Calculated properties

Task: estimate the scalar-relativistic PBE0 result for an isolated neutral Cl–Rb atom pair (lowest electronic state found, relative to the separate atoms) (remark: not checked against measurements).
Answer: pair interaction energy at an interatomic distance of 0.2 Å 11509.5 eV, pair interaction energy at an interatomic distance of 0.25 Å 7046.3 eV, pair interaction energy at an interatomic distance of 0.3 Å 4592.5 eV, pair interaction energy at an interatomic distance of 0.35 Å 3169.9 eV, pair interaction energy at an interatomic distance of 0.4 Å 2290.7 eV and pair interaction energy at an interatomic distance of 0.45 Å 1675.9 eV

Q: What does DD-PBE0 give for nitrogen substituting for oxygen in amorphous InGaZnO$_4$ with a low density of 5.24 g/cm³ (at an O site originally bonded to Ga at 1.81 Å, Ga at 1.85 Å, Zn at 2.01 Å, Fermi level at the conduction band minimum, against ½N2 and ½O2) (remark: a learned potential made the glass; not checked against measurements, and a related check on crystals missed; one site in one model; may include the glass's own relaxation)?
A: The defect formation energy E^f[X^q] for q = +1 is 6.46 eV.

Task: estimate the RPBE//rev-vdW-DF2 result for CN(ads) on Mo(110) (1.12 nm² cell).
Answer: average formation energy ΔE$_{form}$ per adsorbed species at 6.2 adsorbates/nm², with gaseous CH$_4$, NH$_3$ and H$_2$ as references 1.45 eV and average formation energy ΔE$_{form}$ per adsorbed species at 7.1 adsorbates/nm², with gaseous CH$_4$, NH$_3$ and H$_2$ as references 1.52 eV

Task: estimate the LDA + Kubo-Greenwood on PBEsol geometries result for a random distribution of Ni on the Si sublattice of orthorhombic nickel monosilicide (Pnma, no. 62) (12.0 per 100 lattice sites, or 24% of the Si sites, atoms at rest, averaged over directions) (remark: not checked against measurements; the lattice partly rebuilt itself on relaxing; a cell changed shape, which a film might not allow).
Answer: electrical resistivity in the T → 0 limit 82.4 micro-ohm cm and residual resistivity per unit defect concentration 6.9 μΩ cm per % of sites

Task: estimate the transition-state theory on optB88-vdW//r²SCAN+rVV10 result for the reaction [C2H3O2]* + Ru(PhEt)(Et-chd) → [C2H3O2]Ru(PhEt)* + Et-chd (Ru(PhEt)(Et-chd) = (1-ethyl-1,4-cyclohexadiene)(ethylbenzene)ruthenium) at a full inhibitor layer of acetic acid (bound by AcOH → C2H3O2* + ½ H2; 7.6 per nm²), less one molecule per cell, on bare ruthenium(0001) (1.57 nm² cell, gas at 10 Pa) (remark: not checked against measurements; from a constrained structure, not a true saddle; with estimated vibrations).
Answer: common logarithm of the net per-site reaction rate in s⁻¹ at 150 °C, competition from other reactions ignored -23.1, common logarithm of the net per-site reaction rate in s⁻¹ at 250 °C, competition from other reactions ignored -18.7 and common logarithm of the net per-site reaction rate in s⁻¹ at 350 °C, competition from other reactions ignored -15.7

Q: What does r²SCAN on r²SCAN+rVV10 geometries give for the adsorbed product of the step O-H* + Hf(MeCp)2Me(OMe) → O-Hf(MeCp)Me(OMe)* + MeCpH on SiO$_2$(101) (α-cristobalite, single SiOH: 4.9 nm⁻²) (coverage 0.61 per nm²) (remark: the product may have lower forms)?
A: The vacuum level (VL) shift due to the adsorbate, referenced to the adsorbate-free surface is -0.50 eV.

Q: What does RPBE//rev-vdW-DF2 give for SiBr(CH$_3$)$_3$(a) → Si(CH$_3$)$_3$(a) + Br(a) on the W(110) facet (remark: not checked against measurements)?
A: The reaction energy at infinite separation of the adsorbed species is -1.07 eV.

Task: estimate the RPBE result for a single Cu adatom at an A-type step on Cu(111) with 50% Zn in the edge row, at every other site (remark: the same calculation in r2SCAN+rVV10 missed its lab check on barriers; the added element's arrangement is assumed).
Answer: diffusion barrier for hops on the terrace above the step 0.052 eV, edge-diffusion activation barrier at the lower step edge (hop mechanism) 0.294 eV, energy barrier for an adatom at the upper step edge to hop down to the lower terrace 0.445 eV, excess energy of the hop-down transition state over the terrace-hop transition state 0.359 eV, step-edge exchange barrier for downward transport, referenced to the adatom at the upper edge 0.253 eV and Ehrlich-Schwoebel (ES) barrier, exchange mechanism, as descent saddle minus terrace saddle 0.167 eV

Q: What does RPBE//r²SCAN+rVV10 give for the etch step (*Ge)2(*GeBr)GeBr → (*Ge)2GeBr2 + *Ge (Br moving from its neighbour; once the site has reacted with 1 Br2) on clean Ge(100)-p(2×2) with buckled dimers (1.28 nm² cell) (remark: not checked against measurements; other bonds change too; the product isn't quite the equation's)?
A: The reaction energy is 0.27 eV.

Q: What does ωB97M-V/SMD//B3LYP-D4 with 12 explicit outer waters and a learned potential's vibrations give for the aqueous conversion of [Sc(C2H5NO2)(OH)(H2O)4]²⁺ (pentagonal bipyramidal, singlet, ligand bound by 2 carboxyl O, protonated at amine N) to [Sc(C2H5NO2)(OH)(H2O)5]²⁺ (capped trigonal prismatic, singlet, ligand bound by 1 carboxyl O, protonated at amine N) (balanced by liquid water; ligand, in any protonation state: glycinate) (remark: not checked against measurements; unsure by about 10 kJ/mol)?
A: The standard Gibbs free energy change at 25 °C is 3.0 kJ/mol.

Task: estimate the scalar-relativistic r²SCAN result for an isolated neutral P–Rb atom pair (lowest electronic state found, positive if the Rb end is positive).
Answer: dipole moment μ at an interatomic distance of 0.2 Å 1.41 D, dipole moment μ at an interatomic distance of 0.25 Å -2.79 D, dipole moment μ at an interatomic distance of 0.3 Å -0.74 D, dipole moment μ at an interatomic distance of 0.35 Å 0.84 D, dipole moment μ at an interatomic distance of 0.4 Å 1.06 D and dipole moment μ at an interatomic distance of 0.45 Å 0.89 D

Q: What does ωB97M-V/SMD//B3LYP-D4 give for the aqueous cleavage of the Ti-O bond of Ti(OH)3-OSi(OH)3 (a cluster model of a silicate of Ti) by HF (3 further explicit waters, etchant at 1 mol/L, a path on which the metal first binds the new group) (remark: this method missed its lab check; includes the metal's uptake of water; the metal may hold too few waters; forms with a further bridge, which can be much lower, were left out)?
A: The E$_{el}$(product complex) − E$_{el}$(separated reactants) is -74.3 kJ/mol.

Q: What does r²SCAN give for P replacing Cu at the (112)[1$\bar{1}$0] STGB in θ-CuAl$_2$ (one solute atom per 0.83 nm²) (remark: not checked against measurements; the fracture surfaces are metastable)?
A: The Rice-Wang change in cleavage work per impurity atom (negative when embrittling), impurity at its minimum-energy site on either cleaved surface is -1.58 eV, the Δ(2γ_int), solute at its most stable site on either fracture surface is -0.31 J m⁻² and the free-surface segregation energy ΔE$_{seg}$^FS in CuAl$_2$, relative to the solute on a substitutional bulk site, for the most stable site on either fracture surface (negative = segregation favored) is -1.73 eV.

Task: estimate the r²SCAN+rVV10 result for lone cobalt atom on a free-standing one-layer GaS membrane with one missing S atom in the top face (remark: not checked against measurements; leaving the opening costs more).
Answer: out-of-plane migration barrier through the layer, starting at the deepest site 3.13 eV

Q: What does ωB97M-V//ωB97X-D3(BJ) give for the gas-phase dissociation MoMeCl⁺ → MoCl + CH3⁺ (remark: not checked against measurements)?
A: The reaction energy for dissociation at 0 K is 4.08 eV.

Task: estimate the PBEsol result for randomly distributed Au vacancies in cubic gold dialuminide (Fm$\bar{3}$m, no. 225) (5.8 per 100 lattice sites, or 17% of the Au sites) (remark: many defects may have changed form on relaxing).
Answer: density ρ 6.94 g/cm3 and volumetric strain with respect to the ideal crystal with an equal number of sites (error bar of at least 0.5 percentage points) -4.0 %